First-principles data

monoclinic MgV2O6 (magnesium metavanadate) (space group #12), (010) surface, 6.9 Å film | BLYP (remark: doubtful: it includes the strain energy of another functional's geometry) | surface energy 0.30 J/m2
cubic SnF2 (stannous fluoride) (space group #225), (111) surface, 13.4 Å film | DFT-PBEsol | surface energy 0.09 J/m2
CaZnBiF (space group P4/nmm), (100) surface, 4.2 Å film | r2SCAN+SOC (remark: doubtful: it includes the strain energy of another functional's geometry) | surface energy 0.38 J/m2
cubic Fe2NiSi (110) (space group #216), 7.9 Å film | DFT-PBEsol | surface energy 2.21 J/m2
TiAl2 (space group Cmmm), (010) surface, 12.1 Å film | PET-MAD-S 1.6 (machine-learned potential) | surface energy 1.70 J/m2
tetragonal NbNiAl2 (100) (space group #119), 5.7 Å film | DFT-PBE (remark: doubtful: it includes the strain energy of another functional's geometry) | surface energy 1.89 J/m2
WZ gallium arsenide (11-20), 8.1 Å film | RPBE (remark: doubtful: it includes the strain energy of another functional's geometry) | surface energy 0.39 J/m2 [experiment: GaAs (zinc-blende, F-43m): surface energy = 0.86 J/m² ((110) face)]
tetragonal Li2Sn5 (100) (space group #127), 15.2 Å film | PET-OMat-S (machine-learned potential) | surface energy 0.41 J/m2
orthorhombic HfSiO4 (hafnium silicate) (space group #65), (010) surface, 13.1 Å film | DFT-PBEsol (remark: doubtful: it includes the strain energy of another functional's geometry) | surface energy 1.30 J/m2
Pd2SnGe (space group Pmn21), (100) surface, 3.6 Å film | DFT-PBE (remark: doubtful: it includes the strain energy of another functional's geometry) | surface energy 0.85 J/m2
Ga2Al3Sb5 (space group C2), (100) surface, 19.4 Å film | RPBE (remark: doubtful: it includes the strain energy of another functional's geometry) | surface energy 0.67 J/m2
zircon-type yttrium orthovanadate (110), 5.0 Å film | DFT-PBEsol | surface energy 0.78 J/m2